When WTiO4 (110) (Pmc21, orthorhombic) (7.2 Å film) is calculated with r2SCAN+rVV10, the theoretical band-gap energy is 0.33 eV.
We ran DFT (r2SCAN) on Ta5Mo3 (110) (P4/mmm, tetragonal) (9.1 Å film) and found that its theoretical band-gap energy is 0.00 eV.